Computed values

TaVCrC₂ (space group R3m, rhombohedral), carbon-site silicon (Si_C) (next to 3 Ta and 3 V), 1 in 14 by PBEsol -> density of states N(E) averaged over approximately E_F ± 0.4 eV 0.626 states/eV per atom
Mg₃Al₁₃ (space group Amm2, orthorhombic), magnesium-site cadmium (CdMg) (next to 10 Al and 2 Mg), 1 in 6 by mBEEF -> density of states N(E) averaged over approximately E_F ± 0.4 eV 0.336 states/eV per atom
CaPb₃ (space group Pm-3m, cubic), neutral antisite calcium on the lead sublattice (CaPb), 32-atom cell, Ca-rich by LAK -> energy of formation -0.86 eV
Ca3Al2P4 (space group C2/c), Pb substituting for Al, 1 in 8 by r2SCAN -> substitution energy E_sub 3.06 eV
SrBi₂O₄ (space group C2/m, monoclinic), bismuth-site zirconium (ZrBi) (site 2 of 2), 1 in 8 by DD-r2SCANH (remark: doubtful: differences from other cells or methods may come from unequal k-meshes, smearings or other settings) -> highest spin moment of any atom 0.135 μB
Si₈C₇Ge (space group Amm2, orthorhombic) by HSE06 -> calculated largest energy gap near the Fermi level 0.626 eV, calculated energy gap between occupied and unoccupied states 0.626 eV
TaWCN (space group P-6m2) by PET-OMAD-S (machine-learned potential) -> arithmetic mean of the Voigt and Reuss shear moduli 206.8 GPa, Young's modulus (Voigt–Reuss–Hill average) 514.8 GPa, C11 586.1 GPa, C12 190.9 GPa, C13 187.9 GPa, C33 732.3 GPa
Sc₆N₅ (space group C2/m, monoclinic), (110)-oriented surface, 4.5 Å film by PBEsol -> surface energy per unit area 2.22 J/m²
Ca₂SnO₄ (space group Pbam, orthorhombic), calcium-site copper (CuCa), 1 in 8 by r2SCAN -> calculated largest energy gap near the Fermi level 1.612 eV, calculated energy gap between occupied and unoccupied states 1.612 eV; vs experiment: undoped Ca2SnO4 (Pbam): band gap 5.05 eV
Zr₃Ni₂Si₄ (space group C2/m, monoclinic), (010)-oriented surface, 7.8 Å film by HSE12s -> density of states N(E) averaged over approximately E_F ± 0.2 eV 0.325 states/eV per atom
Sr₃SSe₂ (space group P-3m1, trigonal), (11-20)-oriented surface, 8.7 Å film by HSE06 -> calculated band gap E_g 2.85 eV
NbRuNiAl (space group I-4m2), (100) surface, 8.0 Å film by r2SCAN+rVV10 -> surface energy per unit area 2.66 J/m²
Cu2CoSiO5 (space group C2/m), neutral Si-on-Co antisite, 36-atom cell by r2SCAN -> highest spin moment of any atom 2.647 μB
NiAu, (001) film, about 14 Å thick, with Pd for the outermost Au by PBEsol -> avg. NN distance r_NN 2.486 angstrom, vertical height h between the lowest and highest atoms 11.38 angstrom, distance from a substituted site to the nearest host atom in the film 2.536 angstrom
Mg2HfO4 (space group C2/m), (100) surface, 5.3 Å film by r2SCAN -> CBM depth below vacuum 1.71 eV
Ru₂NiGeSi₂ (space group P4/mmm, tetragonal) by MACE-MPA-0 (machine-learned potential) -> bulk modulus 233 GPa